Calculations on the (110) face of CsRb4Br5 (I4/mmm) (13.9 Å thick) with SCAN+rVV10 yield an electron affinity of 1.3 eV.
With r2SCAN+SOC, we obtain for the (11-20) face of FrRuF6 (R-3m) (4.1 Å thick) (remark: doubtful: it includes the strain energy of another functional's geometry) a surface energy of 0.1 J/m2.
Calculations on a substitutional Li impurity (site 1 of 2) in 4H-germanium (1 of 32 replaced) with DFT (r2SCAN) yield a lattice constant a of 3.989 Å and a lattice constant c of 13.25 Å.
Calculations on PdAu2In (P4/mmm) with DFT (r2SCAN) yield a density of states within about 0.4 eV of the Fermi level of 0.381 states/eV per atom.
Calculations on W substituting for Zr in Hf3ZrRh2 (P4mm) (1 in 4) with hybrid DFT (HSE06) yield a substitution energy of 1.3 eV.
With SCAN+rVV10, we obtain for a neutral vacant Y site (14-fold site) in Y8Ru (P-62m) (27-atom supercell) a density of states within about 0.4 eV of the Fermi level of 1.251 states/eV per atom.
With mBEEF, we obtain for Sc2Se3 (P21/m) (remark: doubtful) an electron effective mass of 1.05 m_e.
Calculations on a (110) slab of MnAu8Cu2 (~8 Å thick, indexed on the ordered crystal's axes, outermost Au replaced by Pd) with hybrid DFT (HSE06) yield a magnetic moment of 0.4 μB/atom.
With DFT (r2SCAN), we obtain for Ti on the Y site (site 1 of 3) in Y3Sc2In2N7 (R3m) (1 of 9 replaced) a lattice constant a of 3.332 Å, a lattice constant c of 56.23 Å, a mean distance from the doped site to its 6 nearest neighbours of 2.216 Å and a change in volume per atom of -1.823 %.
Calculations on In on the Co site in γ′-TaCo3 (1 of 24 replaced) with hybrid DFT (HSE06) yield a substitution energy of 1.2 eV.
Calculations on Mn3Fe3Co (R3m) with PET-OMat-S (machine-learned potential) (remark: not the ground state) yield an elastic constant C44 of 74.95 GPa, a Poisson's ratio (Hill average) of 0.088, a longitudinal speed of sound in a polycrystal of 4.607 km/s, a transverse speed of sound in a polycrystal of 3.096 km/s and an elastic Debye temperature of 459.3 K.
With DFT (PBEsol), we obtain for the (100) face of PuRu2Si2 (I4/mmm) (4.1 Å thick) a work function of 4.5 eV.
With Hartree-Fock, we obtain for a neutral H interstitial in Sr2PtH6 (Cmce) (36-atom supercell) a computed gap between filled and empty levels of 0.000 eV.
With DFT (r2SCAN), we obtain for a neutral vacant Bi site in K4CdBi2 (R-3m) (28-atom supercell) a mean outward shift of the defect site's first shell of neighbours of -1.827 Å and a largest shift of a host atom of 1.827 Å.
With PET-MAD-S 1.6 (machine-learned potential), we obtain for PdAuSnBi (P3m1) (remark: without LO-TO splitting) a highest zone-center phonon of 174 cm-1.
With DFT-LDA, we obtain for a sheet of ZrVSe4 (P2/m) (1 layer) (remark: doubtful: it includes the strain energy of another functional's geometry) a formation energy of -0.8 eV/atom.
Calculations on the (110) face of Pd2Au2Cu (C2/m) (14.1 Å thick) with DFT (r2SCAN) yield a density of states within about 0.2 eV of the Fermi level of 0.422 states/eV per atom.
With hybrid DFT (HSE06), we obtain for the (110) face of ScZrRuAg (P4mm) (6.7 Å thick) a density of states within about 0.2 eV of the Fermi level of 0.549 states/eV per atom.
Calculations on VOBr2I (C2/m) with DFT-LDA yield a computed band gap of 0.3 eV.
Calculations on the (100) face of LaPdSn2 (Cmcm) (4.5 Å thick) with hybrid DFT (HSE06) yield a work function of 3.8 eV.
With HISS, we obtain for the (101) face of U2N2Te (I4/mmm) (3.7 Å thick) a magnetic moment of 0.8 μB/atom.
With DFT-LDA, we obtain for the (110) face of TaPd2Cu (P4/mmm) (6.0 Å thick) (remark: doubtful) a density of states within about 0.2 eV of the Fermi level of 0.542 states/eV per atom.
With DFT (PBEsol), we obtain for the (10-10) face of MnCoGe (P-62m) (10.5 Å thick) a work function of 4.4 eV.
Calculations on the (001) face of Pt5Ni7 (C2/m) (5.5 Å thick) with PBEsol+DMFT yield a largest lasting moment of a d shell in the paramagnet of 0.872 μB, a largest instantaneous moment of a d shell of 1.060 μB and a mass enhancement of the quasiparticles of 4.225.
With N12-SX, we obtain for the (001) face of RbKS (Pnma) (9.4 Å thick) a computed band gap of 2.3 eV.
With DFT (r2SCAN), we obtain for Sr2CuSi (R3m) a volume of 31 Å³/atom.
Calculations on La8Sb5S3 (R-3m) with hybrid DFT (HSE06) yield a bulk modulus of 64 GPa.
Calculations on the (010) face of CaRhBi (Pnma) (7.0 Å thick) with DFT (PBEsol) yield a density of states within about 0.2 eV of the Fermi level of 0.784 states/eV per atom.
Calculations on Cd2Zn3S2Se3 (Cm) with hybrid DFT (HSE06) yield a computed widest gap near the Fermi level of 1.764 eV and a computed gap between filled and empty levels of 1.764 eV.
With DFT (PBEsol), we obtain for a neutral vacant Mn site in MnNi5P (P4/mmm) (28-atom supercell) a density of states within about 0.4 eV of the Fermi level of 0.864 states/eV per atom, a spin polarisation near the Fermi level of 30.29 %, a net spin moment of the cell of 10.88 μB and a largest spin moment on one atom of 3.251 μB.
With hybrid DFT (HSE06), we obtain for TlBC4N4 (thallium tetracyanoborate) (C2/c) a computed widest gap near the Fermi level of 6.603 eV and a computed gap between filled and empty levels of 6.603 eV.
Calculations on Nb on the Ti site in TiWSi (Pnma) (1 of 8 replaced) with optB88-vdW (remark: doubtful: it includes the strain energy of another functional's geometry) yield a substitution energy of 0.4 eV.